Calculated properties

Compound	Symmetry	Case	Functional	Remark	Result
BaLa2Mn2O7	I4/mmm	-	DFT (r2SCAN)	-	energy of formation -3.0 eV per atom
Er3NiRhSi4	P-6	-	r2SCAN+rVV10	-	volume 18 Å³ per atom
wurtzite Ge0.5Si0.5	-	-	r2SCAN+rVV10	-	energy of formation 0.0 eV per atom
CaSn2Te3	Immm	-	r2SCANh	-	net moment 0.0 μB per atom
Ca5MgCd4O10	C2/m	-	r2SCAN+rVV10	-	shear modulus 68 GPa; Young's modulus 174 GPa
SrWN2	P63/mmc	-	hybrid DFT (HSE06)	-	theoretical band gap 0.3 eV
BaPdSi	P213	(100)-oriented surface	DFT (r2SCAN)	-	work function 2.9 eV
delta-LiV2O5	-	-	PBE0	-	theoretical band gap 2.8 eV
CaZn(CO3)2	P-421m	-	PBE0	-	net moment 0.0 μB per atom
Cs2NH2	C2	-	r2SCAN+rVV10	-	density 2.50 g/cm³; energy above competing phases 30 meV/atom; cohesive energy 2.53 eV/atom; states at Fermi level 0.26 per eV per atom
LiNbO3-type MgSnO3	-	(01-15)-oriented surface	DFT (r2SCAN)	may be polar	surface energy 1.9 J/m²
Zn8Al8BiAs7S8	R3m	(0001)-oriented surface	DFT (r2SCAN)	may be polar	surface energy 0.8 J/m²